compound, case, method, remark, result
a-GeS2, "reaction S-S + H2O → S-OH + H-S of one molecule with one S-S bond, at one typical 2.05 Å bond, attacked S bonded to 1 S and 1 Ge, leaving S bonded to 1 S and 1 Ge at 101° to the bond", r²SCAN+rVV10, a learned potential made the glass; the highest of 2 saddles, zero-point correction to the transition-state energy (relative to the free gas and the empty glass) -0.06 eV
a-Zr2Al2O7, "reaction Zr-O + NH3 → Zr-NH2 + H-O of one molecule with one Zr-O bond, for a single typical 2.17 Å bond, target Zr 8-fold coordinated by O, leaving O attached to 1 Al and 2 Zr at 97° and 112° to the bond", r²SCAN+rVV10, a learned potential made the glass; other bonds change too; the attacked bond doesn't fully break, zero-point correction to the transition-state energy (relative to the free gas and the empty glass) 0.08 eV; zero-point correction to the reaction energy (from the free gas and the empty glass) 0.18 eV
amorphous SiO2 of low density, "reaction Si-O + H2 → Si-H + H-O of one molecule with one Si-O bond, at one 1.61 Å bond picked as typical, with the attacked Si bonded to 4 O, and the leaving O to 2 Si at an angle of 146° to the bond", r²SCAN+rVV10, the glass is a bond-switching model; the attacked bond doesn't fully break, zero-point correction to the transition-state energy (relative to the free gas and the empty glass) 0.14 eV; zero-point correction to the reaction energy (from the free gas and the empty glass) 0.24 eV
a-As2Se3, "reaction As-Se + H2 → As-H + H-Se of one molecule with one As-Se bond, for one representative 2.42 Å As–Se bond, attacked As coordinated by 3 Se, leaving Se by 2 As, As–Se–As angle 91°", r²SCAN+rVV10, a learned potential made the glass; the attacked bond doesn't fully break, zero-point correction to the transition-state energy (relative to the free gas and the empty glass) 0.01 eV; zero-point correction to the reaction energy (from the free gas and the empty glass) 0.12 eV
amorphous GeSe, "reaction Ge-Se + HCl → Ge-Cl + H-Se of one molecule with one Ge-Se bond, at one 2.41 Å bond picked for a low transition state, with the attacked Ge bonded to 1 Se and 3 Ge, and the leaving Se to 2 Ge at an angle of 113° to the bond", r²SCAN+rVV10, a learned potential made the glass; the attacked bond doesn't fully break, zero-point correction to the transition-state energy (relative to the free gas and the empty glass) 0.00 eV; zero-point correction to the reaction energy (from the free gas and the empty glass) 0.04 eV
Si(111) with one F on each top Si atom, "etch step (*Si)3SiF + NF3(g) → (*Si)2SiF2 + *Si(NF2) (NF3 breaking the Si-Si back bond), lateral cell area of 1.15 nm²", r²SCAN+rVV10, a structure isn't fully relaxed; the saddle covers only part of the step, zero-point correction to the transition-state energy (relative to the separated reactants) -0.02 eV
β-Si3N4(0001) surface with 6.0 NH2/nm² and 6.0 NH/nm², "reaction Al-N-H* + TaCl5 → Al-N-TaCl4* + HCl (next cycle's ligand exchange; following N-H* + AlMe3 → N-AlMe2* + CH4 and then N-AlMe2* + NH3 → N-AlMe(NH2)* + CH4 and then N-AlMe(NH2)* + NH3 → N-Al(NH2)2* + CH4; the grafted Al is bonded to one N and two NH2 of the surface), periodic cell with a 1.50 nm² cross section", r²SCAN+rVV10, -, zero-point correction to the transition-state energy (relative to the separated reactants) -0.11 eV; zero-point correction to the reaction energy (from the separated reactants to the separated products) -0.13 eV